Simulation summary

r2SCAN gives Ta,N-codoped t-HfO2 (P42/nmc) with 3.12% Ta on the cation sublattice and 1.56% N on the anion sublattice (stress-free, one quasi-random Hf31TaO63N cell) (remark: the same calculation in r2SCAN+rVV10 missed its lab check; the tetragonal cell is distorted, and is tetragonal only on average; the cell is held, and may deform if free; functionals disagree widely) a mean static dielectric constant at fixed strain of 28.7, a minimum principal value of the static relative permittivity tensor at fixed strain of 17.4, an intermediate principal static dielectric constant (strain-clamped) of 25.8 and an ε_max^S (static, largest principal value) of 42.8.
r2SCAN predicts that Yb-doped monoclinic ZrO2 (P21/c) with Yb on 18.8% of cation sites and charge-compensating vacancies on 4.69% of O sites (stress-free, one quasi-random Zr26Yb6O61 cell) (remark: the monoclinic phase is strongly distorted) has a mean static dielectric constant at fixed strain of 19.9, a minimum principal value of the static relative permittivity tensor at fixed strain of 17.7, an intermediate principal static dielectric constant (strain-clamped) of 20.3 and an ε_max^S (static, largest principal value) of 21.6.
r2SCAN+rVV10 with PBEsol's Born charges and ε∞ predicts that Ruddlesden-Popper Sr4Ti3O10 with 1 La for Sr and 1 Al for Ti in 2 formula units (lowest arrangement found, stress-free, space group C2, the ideal Ruddlesden-Popper cell's axes a ≤ b, single domain at 0 K and fixed strain) (remark: this method missed its lab check; functionals disagree over twofold along one direction; the soft mode is very sensitive to the pseudopotentials) has a mean static relative permittivity of 92.8, a static εr (E ∥ a) of 159, a static relative permittivity along the b axis of 92.1 and a static dielectric constant along c of 27.8.
LDA gives the polar Pca2₁ phase of Hf0.75Zr0.25O2 with 6.25 cat.% Ga and compensating vacancies on 1.56% of O sites (stress-free, one quasi-random Hf23Zr7Ga2O63 cell) a mean static dielectric constant at fixed strain of 23.2, an εa at fixed strain (static, long axis) of 19.8, a constant-strain static dielectric constant, b-axis component of 24.2 and a static dielectric tensor component ε33 at fixed strain, with 3 along the polar axis c of 25.6.
LDA gives tetragonal Hf0.5Zr0.5O2 in P42/nmc with Ge at 6.25% of the cation sites and uncompensated O vacancies at 1.56% of the O sites (stress-free, one quasi-random Hf15Zr15Ge2O63 cell) (remark: the same calculation in r2SCAN+rVV10 missed its lab check; functionals disagree widely) a mean static dielectric constant at fixed strain of 41.9, a minimum principal value of the static relative permittivity tensor at fixed strain of 21.5, an intermediate principal static dielectric constant (strain-clamped) of 49.1 and an ε_max^S (static, largest principal value) of 55.0.
HSE06 gives Tm-doped monoclinic Hf0.5Zr0.5O2 (P21/c) with Tm on 18.8% of cation sites and charge-compensating vacancies on 4.69% of O sites (stress-free, one quasi-random Hf13Zr13Tm6O61 cell) a mean static dielectric constant at fixed strain of 17.1, a minimum principal value of the static relative permittivity tensor at fixed strain of 15.3, an intermediate principal static dielectric constant (strain-clamped) of 17.6 and an ε_max^S (static, largest principal value) of 18.5.
r2SCAN+rVV10 gives polar orthorhombic (Pca21) Hf0.5Zr0.5O2 with Al on 6.25% of the cation sites and compensating vacancies on 1.56% of the O sites ((001) film at -3% biaxial strain, one quasi-random Hf15Zr15Al2O63 cell) (remark: not checked against measurements) a mean static dielectric constant at fixed strain of 22.5, an ε⊥ (static, normal to the film plane, fixed strain) of 27.1, a ⟨ε∞⟩ of 4.82, an εa at fixed strain (static, long axis) of 18.8, a constant-strain static dielectric constant, b-axis component of 21.8 and a static dielectric tensor component ε33 at fixed strain, with 3 along the polar axis c of 27.1.
r2SCAN gives Lu-doped tetragonal (P42/nmc) ZrO2 with Lu on 6.25% of cation sites and compensating vacancies on 1.56% of O sites (clamped to the polar phase's (001) plane at 0% biaxial strain, in its own lowest orientation, one quasi-random Zr30Lu2O63 cell) (remark: the same calculation in r2SCAN+rVV10 missed its lab check) a mean static dielectric constant at fixed strain of 51.2, a zero-frequency out-of-plane permittivity, strain-clamped, with in-plane fourfold axis of 67.9, a minimum principal value of the static relative permittivity tensor at fixed strain of 19.6, an intermediate principal static dielectric constant (strain-clamped) of 61.1 and an ε_max^S (static, largest principal value) of 72.9.
r2SCAN+rVV10 predicts that monoclinic Hf0.5Zr0.5O2, space group P21/c, with Gd on 3.12% and Ta on 3.12% of cation sites (stress-free, one quasi-random Hf15Zr15GdTaO64 cell) has a mean static dielectric constant at fixed strain of 18.8, a minimum principal value of the static relative permittivity tensor at fixed strain of 15.3, an intermediate principal static dielectric constant (strain-clamped) of 19.7 and an ε_max^S (static, largest principal value) of 21.5.
LDA predicts that HfO2 in the monoclinic P21/c phase (clamped to the polar phase's (111) plane at -1% biaxial strain, in its own lowest orientation) (remark: not checked against measurements; the monoclinic phase is strongly distorted) has a mean static dielectric constant at fixed strain of 20.5, a clamped out-of-plane static permittivity, long axis ≈55° and twofold axis ≈55° from the film normal, normal within its acute angle of 19.3, a ⟨ε∞⟩ of 4.96, a minimum principal value of the static relative permittivity tensor at fixed strain of 14.9, an intermediate principal static dielectric constant (strain-clamped) of 20.1 and an ε_max^S (static, largest principal value) of 26.6.
PBEsol gives Sc/Nb co-doped tetragonal ZrO2 (P42/nmc) with 6.25% Sc and 6.25% Nb on the cation sites (stress-free, one quasi-random Zr28Sc2Nb2O64 cell) (remark: the same calculation in r2SCAN+rVV10 missed its lab check) a mean static dielectric constant at fixed strain of 56.5, a minimum principal value of the static relative permittivity tensor at fixed strain of 20.0, an intermediate principal static dielectric constant (strain-clamped) of 73.6 and an ε_max^S (static, largest principal value) of 75.9.
r2SCAN+rVV10 predicts that polar orthorhombic (Pca21) ZrO2 with Al on 12.5% of the cation sites and compensating vacancies on 3.12% of the O sites, with the dopants filling adjacent cation planes in turn, normal to the polar phase's a axis (stress-free, Zr28Al4O62 cell) (remark: the polar phase is strongly distorted; linear only in small fields) has a mean static dielectric constant at fixed strain of 32.6, an εa at fixed strain (static, long axis) of 20.0, a constant-strain static dielectric constant, b-axis component of 29.8 and a static dielectric tensor component ε33 at fixed strain, with 3 along the polar axis c of 48.0.